DFT results

Compound & Case & Theory & Remark & Result \\
\hline
amorphous InGaZnO4 cooled from the melt at 3 K/ps & O atom (bonded to 1 In and 1 Ga; 3.94 Å from the defect) at interstitial H (charge -1; as a hydroxyl; nearest metals Zn at 2.5 Å, Ga at 2.7 Å, Ga at 2.8 Å, Zn at 2.8 Å and In at 2.9 Å) & DFT-r2SCAN & not checked against measurements; a learned potential made the glass; metals trap two of the electrons, and in HSE06 such forms are almost never as stable as charge +1; without the cell's charged background, about 0.2 eV higher per unit of positive charge; with the core hole its sign may differ & initial-state contribution to the O 1s binding energy shift from the average over O atoms in the defect-free film -0.70 eV; O 1s BE shift (initial state only, same atom, defective minus pristine) -0.10 eV \\
amorphous mixed oxide of indium, gallium and zinc in the atomic proportions 2:1:1 & O atom (neighbours Ga at 1.83 Å (which has 4 O), Zn at 2.00 Å (4 O), Zn at 2.04 Å (4 O), In at 2.22 Å (5 O)), sample 7, generated by quenching, no defect introduced & DFT-r2SCAN & not checked against measurements; a learned potential made the glass & initial-state contribution to the O 1s binding energy shift from the average over O atoms in the defect-free film 0.07 eV \\